* Ca₄CmO(BO₃)₃ in No. 8: HSE calculated direct gap Eg^dir 5.67 eV, calculated energy gap including spin-orbit interaction 5.12 eV
* Sr2Ni3F10 in C2/m: HSE calculated direct gap Eg^dir 6.27 eV
* CsCuBe₂F₈ in No. 148: HSE calculated direct gap Eg^dir 3.25 eV
* C₁₂H₃₂S₂Si₄ in No. 2: r²SCAN+rVV10 calculated direct gap Eg^dir 4.24 eV
* NaEu(SeO₄)₂ in No. 2: HSE calculated direct gap Eg^dir 2.96 eV
* Fr₂AgBi in No. 63: HSE calculated direct gap Eg^dir 0.96 eV, calculated energy gap including spin-orbit interaction 0.68 eV, calculated minimum direct band gap with spin-orbit coupling 0.95 eV
* KYCrCl6 in C2/c: HSE calculated direct gap Eg^dir 3.34 eV
* Rb₃Pm₂HoTe₆ in No. 12: HSE (remark: 4f levels left out) calculated direct gap Eg^dir 2.53 eV
* Tl₃SmSc₂Te₆ in No. 12: HSE (remark: 4f levels left out) calculated direct gap Eg^dir 1.24 eV
* YbTcSi2O7 in C2: HSE calculated direct gap Eg^dir 1.06 eV
* Zr₂RuPdSb₂ in No. 122: r²SCAN calculated direct gap Eg^dir 1.22 eV, calculated energy gap including spin-orbit interaction 0.93 eV
* double perovskite Ca₂AlTaO₆: HSE calculated direct gap Eg^dir 5.96 eV, calculated energy gap including spin-orbit interaction 5.80 eV, calculated minimum direct band gap with spin-orbit coupling 5.89 eV
* Tl₂Y₂PaS₆ in No. 12: HSE calculated direct gap Eg^dir 2.06 eV
* HfSnSe4 in P2/m: HSE calculated direct gap Eg^dir 0.92 eV, calculated energy gap including spin-orbit interaction 0.00 eV
* Cs2ThO3 in C2/m: HSE calculated direct gap Eg^dir 4.41 eV, calculated energy gap including spin-orbit interaction 4.24 eV, calculated minimum direct band gap with spin-orbit coupling 4.30 eV
* SrCoRuO₅ in No. 15: HSE calculated direct gap Eg^dir 1.99 eV
* DyAsTe in No. 62: r²SCAN (remark: 4f levels left out) calculated direct gap Eg^dir 0.36 eV, calculated energy gap including spin-orbit interaction 0.28 eV, calculated minimum direct band gap with spin-orbit coupling 0.31 eV
* FeSn₃Se in No. 221: r²SCAN calculated direct gap Eg^dir 0.97 eV, calculated energy gap including spin-orbit interaction 0.71 eV
* C₃H₁₂BiCl₃N₆S₃ in No. 9: HSE calculated direct gap Eg^dir 4.08 eV, calculated energy gap including spin-orbit interaction 3.19 eV, calculated minimum direct band gap with spin-orbit coupling 3.19 eV
* Fr3Br2Cl in P-3m1: r²SCAN+rVV10 calculated direct gap Eg^dir 4.49 eV, calculated energy gap including spin-orbit interaction 4.19 eV, calculated minimum direct band gap with spin-orbit coupling 4.30 eV
* CH₆LiN₅O₅ in No. 14: HSE calculated direct gap Eg^dir 4.74 eV, calculated energy gap including spin-orbit interaction 4.71 eV
* BiInTa2O8 in P-1: HSE calculated direct gap Eg^dir 4.47 eV, calculated energy gap including spin-orbit interaction 4.30 eV, calculated minimum direct band gap with spin-orbit coupling 4.32 eV
* Pb2VF8 in C2/m: HSE calculated direct gap Eg^dir 3.27 eV, calculated energy gap including spin-orbit interaction 3.25 eV
* K₄Er(P₃O₉)₂Cl·3H₂O in No. 176: HSE (remark: 4f levels left out) calculated direct gap Eg^dir 6.49 eV
* Mg₂IrH₅ in No. 107: HSE calculated direct gap Eg^dir 3.10 eV, calculated energy gap including spin-orbit interaction 1.28 eV, calculated minimum direct band gap with spin-orbit coupling 3.02 eV
* Li₄Al₃Ge₃O₁₂Cl sodalite: HSE calculated direct gap Eg^dir 5.93 eV, calculated energy gap including spin-orbit interaction 5.89 eV
* Rb₄Fe₂O₅ in No. 15: HSE calculated direct gap Eg^dir 3.89 eV
* K₃CeTb₂S₆ in No. 12: r²SCAN+rVV10 (remark: 4f levels left out) calculated direct gap Eg^dir 0.74 eV
* In₂Ga₃As₃S₃ in No. 25: HSE calculated direct gap Eg^dir 1.72 eV, calculated energy gap including spin-orbit interaction 1.71 eV
* Tb₂S₃ in No. 62: HSE (remark: 4f levels left out) calculated direct gap Eg^dir 1.32 eV
* RbKTeO₄ in No. 40: HSE calculated direct gap Eg^dir 4.71 eV, calculated energy gap including spin-orbit interaction 4.70 eV, calculated minimum direct band gap with spin-orbit coupling 4.72 eV
* SrB4S7 in Pmn21: HSE calculated direct gap Eg^dir 3.87 eV, calculated energy gap including spin-orbit interaction 3.87 eV